Calculated properties

We ran r²SCAN+U on A-site-ordered perovskite CaCu3Mn4O12 and found that its distance between the nearest manganese and oxygen atoms is 1.90 Å, its distance between the nearest copper and oxygen atoms is 1.93 Å and its distance between the nearest calcium and oxygen atoms is 2.54 Å. When LuV2O6 in P-1 is calculated with r²SCAN+U, the distance between the nearest vanadium and oxygen atoms is 1.69 Å and the distance between the nearest lutetium and oxygen atoms is 2.18 Å. When Gd3TaO7 in C2221 is calculated with DFT (r2SCAN), the distance between the nearest tantalum and oxygen atoms is 1.93 Å and the distance between the nearest gadolinium and oxygen atoms is 2.24 Å. We ran DFT (r2SCAN) on HfGeO4 in I41/a and found that its distance between the nearest germanium and oxygen atoms is 1.77 Å and its distance between the nearest hafnium and oxygen atoms is 2.13 Å. We ran r²SCAN+U on Sr4Ti4O11 in Amm2 and found that its distance between the nearest titanium and oxygen atoms is 1.89 Å and its distance between the nearest strontium and oxygen atoms is 2.62 Å. We ran DFT (r2SCAN) on Zr3Al4C6 in R-3m and found that its distance between the nearest aluminum and carbon atoms is 1.94 Å and its distance between the nearest zirconium and carbon atoms is 2.35 Å. When Sr4Ir6O19 in I23 is calculated with DFT (r2SCAN), the distance between the nearest iridium and oxygen atoms is 1.92 Å and the distance between the nearest strontium and oxygen atoms is 2.39 Å. When Na8UO6 in R-3 is calculated with r²SCAN+rVV10, the distance between the nearest uranium and oxygen atoms is 2.11 Å and the distance between the nearest sodium and oxygen atoms is 2.31 Å. We ran DFT (r2SCAN) on α-cristobalite SiO2 in P41212 and found that its distance between the nearest silicon and oxygen atoms is 1.61 Å. We ran r²SCAN+U on BaCoP2O7 in P-1 and found that its distance between the nearest phosphorus and oxygen atoms is 1.49 Å, its distance between the nearest cobalt and oxygen atoms is 2.01 Å and its distance between the nearest barium and oxygen atoms is 2.70 Å. When CrAs in P63/mmc is calculated with DFT (r2SCAN), the distance between the nearest chromium and arsenic atoms is 2.56 Å. We ran r²SCAN+rVV10 on C10H12Cl2CuN4O2 in P-1 and found that its distance between the nearest oxygen and hydrogen atoms is 0.98 Å, its distance between the nearest carbon and hydrogen atoms is 1.08 Å, its closest N–N contact distance is 1.26 Å, its distance between the nearest carbon and nitrogen atoms is 1.33 Å, its distance between the nearest copper and oxygen atoms is 1.95 Å and its distance between the nearest hydrogen and chlorine atoms is 2.15 Å. We ran r²SCAN+U on K4Ni3O6 in P1 and found that its distance between the nearest nickel and oxygen atoms is 1.77 Å and its distance between the nearest potassium and oxygen atoms is 2.62 Å. When ZrRuAs in P-62m is calculated with DFT (r2SCAN), the distance between the nearest ruthenium and arsenic atoms is 2.54 Å and the distance between the nearest zirconium and arsenic atoms is 2.76 Å. We ran DFT (r2SCAN) on Cu2O3 in R-3c and found that its distance between the nearest copper and oxygen atoms is 1.94 Å. When Ti3GeC2 in P63/mmc is calculated with DFT (r2SCAN), the distance between the nearest titanium and carbon atoms is 2.09 Å and the distance between the nearest titanium and germanium atoms is 2.75 Å. When Ag2CoScF7 in Imma is calculated with r²SCAN+U, the distance between the nearest cobalt and fluorine atoms is 1.99 Å, the distance between the nearest scandium and fluorine atoms is 2.00 Å and the distance between the nearest silver and fluorine atoms is 2.34 Å. When PdCrTe4 in P2/m is calculated with r²SCAN+rVV10, the distance between the nearest palladium and tellurium atoms is 2.68 Å and the distance between the nearest chromium and tellurium atoms is 2.69 Å. When Li2Pt3B in P4332 is calculated with DFT (r2SCAN), the distance between the nearest platinum and boron atoms is 2.16 Å and the closest Li–Li contact distance is 2.59 Å. We ran r²SCAN+rVV10 on Re6Se7I4 in R3c and found that its distance between the nearest rhenium and selenium atoms is 2.49 Å and its distance between the nearest rhenium and iodine atoms is 2.78 Å. When Mg3SeS2 in Immm is calculated with DFT (r2SCAN), the distance between the nearest magnesium and sulfur atoms is 2.59 Å and the distance between the nearest magnesium and selenium atoms is 2.65 Å. When C12H12Br2HgN2 in P-1 is calculated with r²SCAN+rVV10, the distance between the nearest hydrogen and carbon atoms is 1.08 Å, the distance between the nearest nitrogen and carbon atoms is 1.33 Å, the closest C–C contact distance is 1.39 Å, the distance between the nearest nitrogen and mercury atoms is 2.36 Å and the distance between the nearest mercury and bromine atoms is 2.60 Å. We ran DFT (r2SCAN) on BaSr3In in P21/c and found that its distance between the nearest strontium and indium atoms is 3.37 Å and its distance between the nearest barium and indium atoms is 3.67 Å. We ran DFT (r2SCAN) on defect chalcopyrite MnGa2S4 and found that its distance between the nearest gallium and sulfur atoms is 2.28 Å and its distance between the nearest manganese and sulfur atoms is 2.42 Å. When MoIr3 in P63/mmc is calculated with DFT (r2SCAN), the closest Ir–Ir contact distance is 2.71 Å and the distance between the nearest molybdenum and iridium atoms is 2.71 Å. We ran r²SCAN+rVV10 on CdS2O6F2 in P-3 and found that its distance between the nearest sulfur and oxygen atoms is 1.45 Å, its distance between the nearest sulfur and fluorine atoms is 1.56 Å and its distance between the nearest cadmium and oxygen atoms is 2.27 Å. When TiAt2 in P-3m1 is calculated with r²SCAN+rVV10, the distance between the nearest titanium and astatine atoms is 3.00 Å. When Tb2Co3Si5 in C2/c is calculated with DFT (r2SCAN), the distance between the nearest cobalt and silicon atoms is 2.25 Å and the distance between the nearest terbium and silicon atoms is 2.85 Å. We ran r²SCAN+rVV10 on PdO2 in P-3m1 and found that its distance between the nearest palladium and oxygen atoms is 2.01 Å. We ran r²SCAN+rVV10 on La2Zr2O5Te2 in I4/mmm and found that its distance between the nearest zirconium and oxygen atoms is 1.95 Å, its distance between the nearest lanthanum and oxygen atoms is 2.60 Å and its distance between the nearest lanthanum and tellurium atoms is 3.20 Å. When Sc4GeTe3 in Cmmm is calculated with DFT (r2SCAN), the distance between the nearest scandium and germanium atoms is 2.69 Å and the distance between the nearest scandium and tellurium atoms is 2.91 Å. We ran DFT (r2SCAN) on Hf2Fe12P7 in P-6 and found that its distance between the nearest iron and phosphorus atoms is 2.16 Å and its distance between the nearest hafnium and phosphorus atoms is 2.74 Å.